SrY<sub>4</sub>Si<sub>3</sub>O<sub>13</sub> (space group P6<sub>3</sub>) | r²SCAN | field gradient Vzz (Sr) -5.37 ×10²¹ V/m² | field gradient's asymmetry (Sr) 0.00 | quadrupole coupling size (Sr) 39.6 MHz | highest NQR line (Sr) 6.60 MHz | field gradient Vzz (Si) 0.90 ×10²¹ V/m² | field gradient's asymmetry (Si) 0.92
Ti<sub>2</sub>NbMn (space group P4/mmm) | r²SCAN | interband ε2 (3 eV) 25 | interband ε2 (5 eV) 9.6